AlZn$_{11}$Hf (C2/m) | r²SCAN (remark: metallic, and in good metals electrons carry most of the heat) | bulk over shear modulus 1.70 | longitudinal sound speed 4.86 km/s | transverse sound speed 2.79 km/s | mean sound speed 3.10 km/s | Debye temperature 377 K | minimum lattice thermal conductivity 0.97 W/(m K)
TlKBr$_2$ (P4/mmm) | r2SCAN+rVV10 | bulk over shear modulus 2.55 | longitudinal sound speed 2.53 km/s | transverse sound speed 1.29 km/s | mean sound speed 1.44 km/s | Debye temperature 131 K | minimum lattice thermal conductivity 0.26 W/(m K)
GaRuSc$_2$ (P4/mmm) | r²SCAN (remark: metallic, and in good metals electrons carry most of the heat) | bulk over shear modulus 1.81 | longitudinal sound speed 5.64 km/s | transverse sound speed 3.18 km/s | mean sound speed 3.54 km/s | Debye temperature 405 K | minimum lattice thermal conductivity 0.99 W/(m K)
InPd$_9$Cr$_2$ (P4/mmm) | r²SCAN (remark: metallic, and in good metals electrons carry most of the heat) | bulk over shear modulus 3.06 | longitudinal sound speed 4.70 km/s | transverse sound speed 2.24 km/s | mean sound speed 2.52 km/s | Debye temperature 304 K | minimum lattice thermal conductivity 0.84 W/(m K)
KCoPO4·H2O (Pc) | r2SCAN+U | bulk over shear modulus 2.03 | longitudinal sound speed 5.26 km/s | transverse sound speed 2.87 km/s | mean sound speed 3.20 km/s | Debye temperature 428 K | minimum lattice thermal conductivity 1.2 W/(m K)
SrSbAs (P21/m) | r2SCAN+rVV10 (remark: metallic, and in good metals electrons carry most of the heat) | bulk over shear modulus 1.64 | longitudinal sound speed 3.74 km/s | transverse sound speed 2.17 km/s | mean sound speed 2.41 km/s | Debye temperature 234 K | minimum lattice thermal conductivity 0.48 W/(m K)
Cd$_2$OSe (I-42d) | r²SCAN | bulk over shear modulus 4.86 | longitudinal sound speed 3.94 km/s | transverse sound speed 1.58 km/s | mean sound speed 1.79 km/s | Debye temperature 192 K | minimum lattice thermal conductivity 0.51 W/(m K)
AuCuSr$_2$P$_2$ (P-6m2) | r²SCAN | bulk over shear modulus 1.69 | longitudinal sound speed 4.50 km/s | transverse sound speed 2.59 km/s | mean sound speed 2.87 km/s | Debye temperature 305 K | minimum lattice thermal conductivity 0.69 W/(m K)
Ba$_2$SiSe$_2$S$_2$ (P2$_1$/m) | r2SCAN+rVV10 | bulk over shear modulus 1.99 | longitudinal sound speed 3.47 km/s | transverse sound speed 1.90 km/s | mean sound speed 2.12 km/s | Debye temperature 208 K | minimum lattice thermal conductivity 0.44 W/(m K)
SrGaPO (P63mc) | r²SCAN | bulk over shear modulus 1.73 | longitudinal sound speed 5.46 km/s | transverse sound speed 3.12 km/s | mean sound speed 3.47 km/s | Debye temperature 383 K | minimum lattice thermal conductivity 0.90 W/(m K)
Sn$_3$Ni$_4$Sb (Pmm2) | r²SCAN (remark: metallic, and in good metals electrons carry most of the heat) | bulk over shear modulus 2.16 | longitudinal sound speed 4.86 km/s | transverse sound speed 2.60 km/s | mean sound speed 2.91 km/s | Debye temperature 337 K | minimum lattice thermal conductivity 0.85 W/(m K)
MoW$_2$NbS$_8$ (Pmm2) | r2SCAN+rVV10 (remark: metallic, and in good metals electrons carry most of the heat) | bulk over shear modulus 1.57 | longitudinal sound speed 4.25 km/s | transverse sound speed 2.49 km/s | mean sound speed 2.76 km/s | Debye temperature 312 K | minimum lattice thermal conductivity 0.74 W/(m K)